MoO$_2$Br$_2$ on the (321) surface of molybdenum
functional: r2SCAN+rVV10//rev-vdW-DF2
remark: the same calculation in rev-vdW-DF2 missed its lab check on binding energies; some starts fell apart, so it may be short-lived
harmonic-oscillator adsorption free energy at 10 Pa, 200 °C: -5.73 eV
harmonic-oscillator adsorption free energy at 10 Pa, 300 °C: -5.44 eV
harmonic-oscillator adsorption free energy at 10 Pa, 400 °C: -5.15 eV

α-aluminum oxide in R-3c, no. 167, hydrogen in an interstitial position complexed with substitutional germanium on the aluminum site, charge -1, spin 1/2, about C3 symmetry, nucleus: Al with 6 O at 1.90 to 1.93 Å, 2.99 Å from the atom with the most spin
functional: HSE06 hybrid DFT
remark: the isotropic part lacks core polarization
smallest-magnitude principal component of A(²⁷Al): -2.42 MHz
intermediate-magnitude principal value of the ²⁷Al hyperfine tensor: -4.61 MHz
largest-magnitude principal value of the ²⁷Al hyperfine tensor: -4.61 MHz

elementary step cyclo[C(CH(CH$_3$)$_2$)CH(O)CHC(CH$_3$)CHCH]* + O* -> cyclo[C(CH(CH$_3$)$_2$)CH(O)CHC(CH$_2$)CHCH]* + OH* on the Ru(0001) surface
functional: r2SCAN+rVV10//rev-vdW-DF2
remark: not checked against measurements
energy of reaction with all species adsorbed separately: 0.13 eV

loss of one I atom from adsorbed SiI$_2$CH$_3$ to the surface, forming SiICH$_3$* and I*, on Si-terminated WSi$_2$(112) in the tetragonal phase
functional: harmonic transition-state theory on RPBE//rev-vdW-DF2
lg(k$_{fwd}$/s⁻¹) at 200 °C: 8.8
lg(k$_{fwd}$/s⁻¹) at 300 °C: 9.4
lg(k$_{fwd}$/s⁻¹) at 400 °C: 9.9
log₁₀(k_−1/s⁻¹), reverse step, per site with θ = 1 for each reacting adsorbate, T = 300 °C: 6.4

one indium atom incorporated in delta-phase Ni$_2$Si at the silicon lattice site 3.1 Å below the (100) surface terminated by nickel, axes b < a < c
functional: rev-vdW-DF2
remark: this method missed its lab check on pure metals; the clean slab may be magnetic
substitutional impurity formation energy (μ_In set by gaseous InH$_3$ minus 3/2 H$_2$, μ_Si by bulk solid Si): -0.09 eV

CH3CCC(CH3)O adsorbed on Al/Ni-terminated NiAl(110)
functional: r2SCAN+rVV10//rev-vdW-DF2
remark: the same calculation in rev-vdW-DF2 missed its lab check
binding energy to the surface (negative if bound): -2.99 eV
formation energy relative to CH$_4$(g), H$_2$O(g) and H$_2$(g): 5.31 eV

dissociation of adsorbed CCC to adsorbed C2 and C on the Al termination of γ-TiAl(110)
functional: r2SCAN+rVV10//rev-vdW-DF2
remark: the same calculation in rev-vdW-DF2 missed its lab check; the surface itself rearranges; a much lower path may exist; the slab's lower magnetic state isn't used
E$_a$ from the adsorbed reactant: 1.75 eV

β-gallium(III) oxide, substitutional nickel on the gallium site, in its lowest form at each charge
functional: HSE06 hybrid DFT
remark: the supercell may bias an open shell's anisotropy; not checked against measurements
Fermi level above E$_V$ at which the stable charge state changes between 0 and -1, for a hydrostatic volume change of -1.5%: 1.842 eV
Fermi level above E$_V$ at which the stable charge state changes between 0 and -1, for a hydrostatic volume change of +1.5%: 1.668 eV
thermodynamic transition level ε(0/-1) relative to the valence band maximum under -2% biaxial strain in the (001) plane: 1.928 eV
thermodynamic transition level ε(0/-1) relative to the valence band maximum under +2% biaxial strain in the (001) plane: 1.471 eV
CTL (0/-1) referenced to the valence band edge at -1% strain, uniaxial loading along [100]: 1.802 eV
CTL (0/-1) referenced to the valence band edge at +1% strain, uniaxial loading along [100]: 1.710 eV

Cu2O(100) with 5.6 bridging OH per nm² (a model of copper's native oxide), reaction O-[C4H12NSi]* + Hf(NMe2)4 → O-Hf(NMe2)3* + [C4H12NSi]NMe2 (Hf(NMe2)4 = tetrakis(dimethylamido)hafnium) at a full inhibitor layer of bis(dimethylamino)dimethylsilane (bound by SiMe2(NMe2)2 + H* → SiC4H12N* + C2H7N; 1.4 per nm²), 1.43 nm² cell
functional: r2SCAN+rVV10
remark: not checked against measurements; a higher saddle may lie on the way; an unconfirmed saddle; other bonds change too
transition-state energy referenced to the reactants at infinite separation: 0.57 eV
E$_{TS}$ − E$_{IS}$, with the adsorbed state as initial state (IS): 1.60 eV

germanium in Fd-3m, no. 227, in tension along [211], other stresses relaxed
functional: r2SCAN meta-GGA
length of the most stretched Ge–Ge bond at 12.5% tensile strain: 2.655 Å
length of the most stretched Ge–Ge bond at 15% tensile strain: 2.707 Å
length of the most stretched Ge–Ge bond at 17.5% tensile strain: 2.759 Å
length of the most stretched Ge–Ge bond at 20% tensile strain: 2.827 Å
length of the most stretched Ge–Ge bond at 22.5% tensile strain: 2.896 Å

ZrO$_2$ (polar orthorhombic Pca2₁) doped with Ba on 3.12% of the cation sublattice and charge-balanced by vacancies on 1.56% of O sites, (001) film at -2% biaxial strain, one quasi-random Zr31BaO63 cell, uniform polarization reversal with the polar and spacer layers swapping roles
functional: DFT-LDA
remark: the same calculation in r2SCAN+rVV10 missed its lab check; real films switch at far lower fields
intrinsic coercive field from max. dE/dP along the path, forward switching: 9.6 MV/cm
intrinsic E$_c$ from the steepest slope of the path (backward): 6.7 MV/cm

amorphous Ga-Zn oxide (Ga:Zn = 1:1), O atom (bonded to 2 Ga and 1 Zn; 2.86 Å from the defect) at interstitial H (charge +1; as a hydroxyl; nearest metals Ga at 2.4 Å, Ga at 2.5 Å, Ga at 2.5 Å, Zn at 2.6 Å and Zn at 2.7 Å)
functional: HSE06 on r2SCAN geometries
remark: such values missed their lab check; a learned potential made the glass
¹⁷O quadrupole coupling constant (C_Q): 5.74 MHz

intermediate in the aqueous cleavage of the Si-H bond of SiH(GeH3)2-H (a cluster model of SiGe) by F⁻, 3 further explicit waters, etchant at 1 mol/L, associative path; at this point: adduct
functional: ωB97M-V/SMD//B3LYP-D4
Si–H(leaving group) Wiberg bond index: 0.91
partial charge on the central Si from IAO population analysis: 0.57 e
IAO-derived partial atomic charge on the H being displaced: -0.16 e
Wiberg bond order of the new Si–F bond: 0.28

amorphous indium-gallium oxide (3:1 In:Ga), O atom (bonded to 1 In and 2 Ga; 3.27 Å from the defect) at an O vacancy (charge +2; the missing O was bonded to 2 In and 1 Ga; nearest metals In at 2.1 Å, Ga at 2.4 Å, In at 2.8 Å, In at 3.1 Å and In at 3.5 Å)
functional: LAK on r2SCAN geometries
remark: such values missed their lab check; a learned potential made the glass; includes a lasting rearrangement of the glass
¹⁷O quadrupole coupling constant (C_Q): 4.76 MHz

gas-phase exchange reaction of (TMEDA)NiCl$_2$ with BH$_3$ yielding (TMEDA)NiHCl and BH$_2$Cl, tmeda: tetramethylethylenediamine
functional: collision-limit rate theory on PW6B95-D3(BJ)//ωB97X-D3(BJ)
remark: not checked against measurements; no saddle was found, and the real rate may be far lower; a ground state's spin is unsure
log10 of an upper limit on the rate constant (cm³ molecule⁻¹ s⁻¹) at 100 °C in the high-pressure limit: -18.0
log10 of an upper limit on the rate constant (cm³ molecule⁻¹ s⁻¹) at 200 °C in the high-pressure limit: -15.9
log10 of an upper limit on the rate constant (cm³ molecule⁻¹ s⁻¹) at 300 °C in the high-pressure limit: -14.5
log10 of an upper limit on the rate constant (cm³ molecule⁻¹ s⁻¹) at 400 °C in the high-pressure limit: -13.5

gaseous RuFCl3⁻, anion of: trichlorofluororuthenium
functional: ωB97M-V//ωB97X-D3(BJ)
ground-state multiplicity: 4